Cs3O4F (I4/mmm, #139), keeping the Rb3O4F lattice
functional: PBEsol
frequency of the lowest Γ-point optical mode (negative values denote imaginary frequencies): 22.20 cm⁻¹